We ran DFT (LDA) on Ru4Ti (I4/m) (remark: doubtful: it includes the strain energy of another functional's geometry) and found that its E_form is -0.10 eV/atom.
When SnAgPd2 (P4/mmm) is calculated with DFT-HSE06 (remark: doubtful: it includes the strain energy of another functional's geometry), the E_form is -0.45 eV/atom.
When Ga3Zn3Ti (R-3m) is calculated with DFT-PBEsol, the E_form is -0.22 eV/atom.
When CdSc2 (Cmcm) is calculated with vdW-DF-cx, the E_form is -0.26 eV/atom.
We ran r2SCAN+rVV10 on MnCaBrCl5 (P1) and found that its E_form is -1.75 eV/atom.
We ran WC on Sn2La6ON (Fm-3m) and found that its E_form is -1.35 eV/atom.
We ran PBEsol+D3(BJ) on BaAl2S2Se2 (Cccm) and found that its E_form is -1.48 eV/atom.
We ran DFT-r2SCAN on discandium carbide (P63mc) and found that its E_form is -0.62 eV/atom.
We ran DFT-r2SCAN on SnScN (P-6m2) and found that its E_form is -0.82 eV/atom.
We ran DFT-r2SCAN on TiAg2Li2S4 (I-42m) and found that its E_form is -1.09 eV/atom.
We ran DFT-PBEsol on HgAg2GeSe2Te2 (Fmm2) and found that its E_form is -0.10 eV/atom.
When In2AlAs2Sb (Cm) is calculated with PET-OMat-S (machine-learned potential), the E_form is -0.23 eV/atom.
When Mg3HgS2Te2 (R3m) is calculated with optB88-vdW (remark: doubtful: it includes the strain energy of another functional's geometry), the E_form is -1.00 eV/atom.
When ZrCoGe (P4/nmm) is calculated with MACE-MPA-0 (machine-learned potential), the E_form is -0.70 eV/atom.
We ran optB88-vdW on ReBaF6 (R-3) (remark: doubtful: it includes the strain energy of another functional's geometry) and found that its E_form is -2.87 eV/atom.
When HfBa2S2Te2 (I4/mmm) is calculated with DFT-r2SCAN, the E_form is -2.03 eV/atom.
We ran r2SCAN+D4 on Al3In2As2Sb3 (R3m) and found that its E_form is -0.29 eV/atom.
We ran DFT-HSE06 on BaPbF4 (P4/mmm) (remark: doubtful: it includes the strain energy of another functional's geometry) and found that its E_form is -3.24 eV/atom.
When AgNaF2 (R-3m) is calculated with RPA@r2SCAN, the E_form is -1.96 eV/atom.
When InAg (Amm2) is calculated with MS-PBEl (remark: doubtful: it includes the strain energy of another functional's geometry), the E_form is 0.00 eV/atom.
When HfLi2Br6 (P-31m) is calculated with r2SCAN+D3(BJ), the E_form is -1.88 eV/atom.
We ran DFT-r2SCAN on RhLaTe (F-43m) and found that its E_form is -1.27 eV/atom.
When Ba6Co2NiGe3 (Cm) is calculated with DFT-PBEsol, the E_form is -0.29 eV/atom.
When Ga3InPAs3 (Amm2) is calculated with r2SCAN+SOC (remark: doubtful: it includes the strain energy of another functional's geometry), the E_form is -0.41 eV/atom.